DFT results

| compound | space group | method | remark | top optical phonon [cm-1] |
|---|---|---|---|---|
| YCuS2 | P3m1 | HSE06 hybrid DFT | without LO-TO splitting | 334 |